Simulation summary

Task: estimate the PBEsol against the same mixture relaxed again result for the Ce-Y-Rh compound CeYRh₄ (No. 216) (compare: mixture).
Answer: ΔE vs. competing-phase mixture (PBEsol) 14 meV/atom

Q: What does r2SCAN give for β′-Mg₉Si₅?
A: The total magnetic moment per atom is 0.00 Bohr magnetons per atom.

Task: estimate the r2SCAN result for AlNaSi₂O₆ jadeite.
Answer: D_calc 3.34 g/cm3, energy above the convex hull of competing phases -6 meV/atom and E_coh per atom 6.11 eV per atom
As measured, it has a density of 3.315 g/cm³ (jadeite, 293 K).

Q: What does r2SCAN+DMFT at 600 K with a fixed double counting give for the Co-Al compound Co₅Al (No. 189)?
A: The magnetic-ion contribution to the states at the poorer edge of the DMFT gap (0 if there is no gap or a wide band sets it) is 0.00 %.

Q: What does r2SCAN give for a (110)-oriented surface of WRu₅Si₄ (tungsten ruthenium silicide) (No. 123)?
A: The electron work function is 4.84 eV.

Task: estimate the derived from the RPA on the spins' coupling (on r2SCAN+U's orbitals) result for Mg3Ni3MnO8 (R-3m).
Answer: magnitude of the RPA energy difference between FM and the most stable non-FM spin configuration 13 meV per magnetic atom

Task: estimate the r2SCAN result for the Nd-Pt-Ga compound Nd₃Pt₈Ga₃ (No. 12).
Answer: G-modulus 38 GPa and Young's modulus E 104 GPa

Q: What does r2SCAN give for Na₂ZnS₂ (sodium zinc sulfide) (No. 72)?
A: The D_calc is 2.80 g/cm3, the energy above the convex hull of competing phases is 10 meV/atom and the E_coh per atom is 3.08 eV per atom.

Task: estimate the G0W0 from HSE06 result for AlTa₃O₉ (aluminum tantalum oxide) (No. 15).
Answer: minimum direct G0W0 band gap (HSE06 starting point) 6.22 eV and G0W0 offset of the lowest direct gap above the band gap (HSE06 starting point) 0.07 eV

Task: estimate the r2SCAN+rVV10 result for BaTe₂O₆ (No. 63).
Answer: ΔHf -1.75 eV per atom

Task: estimate the r2SCAN result for a (010)-oriented surface of Ca-Co-Ga compound CaCo₂Ga₃ (No. 63).
Answer: electron work function 3.85 eV

Q: What does r2SCAN+rVV10 give for a (110)-oriented surface of Mn-Ni compound Mn₃Ni₅ (No. 65)?
A: The surface energy per unit area is 2.62 J m-2.